First-principles data

monoclinic SrAgNiF6 (P21/c) was studied in r2SCAN+U, where its net magnetization equals 0.094 T.
Within DFT-r2SCAN, tetragonal BaNiPdAs2 (I-4m2) is found to have a lightness (L*) of 61, a CIE 1976 a* coordinate of 6, a yellowness (b*) of -4 and a CIELAB chroma of 7.